Computed values

Calculations on a neutral Te vacancy in a sheet of SiBiTe3 (30-atom cell) with hybrid DFT (HSE06) yield a conduction band minimum below the vacuum level of 4.08 eV. Calculations on Sn substituting for Pt in L12 Pt3In in Pm-3m (1 in 24) with optB88-vdW yield a DOS within ~0.4 eV of E<sub>F</sub> of 0.533 states/eV per atom. With r2SCAN+rVV10, we obtain for Bi2Ge3O9 in P63/m a calculated largest energy gap near the Fermi level of 3.643 eV and a calculated E<sub>LUMO</sub> − E<sub>HOMO</sub> of 3.643 eV. With optB86b-vdW, we obtain for tetragonal SrCaMg<sub>8</sub>Ge<sub>6</sub> (strontium calcium magnesium germanide) in I4/mmm, No. 139 (remark: doubtful: it includes the strain energy of another functional's geometry) a mixing enthalpy with respect to P4/mmm SrMg<sub>4</sub>Ge<sub>3</sub> and P4/mmm CaMg<sub>4</sub>Ge<sub>3</sub> of 1.109 meV per atom. Calculations on orthorhombic Ti-Sn compound Ti<sub>2</sub>Sn in Cmcm, No. 63 with hybrid DFT (HSE06) (remark: doubtful: it includes the strain energy of another functional's geometry) yield an enthalpy of formation of -0.33 eV atom⁻¹. Calculations on a neutral Mg vacancy (site 1 of 4) in Mg9In2Al in P4/mmm (48-atom cell, from the pure elements) with r2SCAN+SOC (remark: doubtful: it includes the strain energy of another functional's geometry) yield a formation energy E<sub>f</sub> of 0.84 eV. Calculations on monoclinic CaGe<sub>2</sub>P<sub>2</sub> in C2/m, No. 12 with r2SCAN+rVV10 yield a cell parameter a of 6.598 Å, a lattice constant b of 3.810 Å, a lattice constant c of 8.409 Å, a ρ<sub>calc</sub> of 4.025 g/cc, a mean nearest-neighbor separation of 2.572 Å and an avg. distance from Ge to its 3 NNs of 2.491 Å. With PBEsol+DMFT, we obtain for monoclinic Zr<sub>2</sub>Ni<sub>4</sub>AlSb (zirconium nickel aluminum antimonide) in C2/m, No. 12 a long-time d-shell moment in the paramagnet (maximum over sites) of 0.059 μB, a largest equal-time local magnetic moment of any d shell of 1.022 μB and a quasiparticle mass renormalisation of 1.179.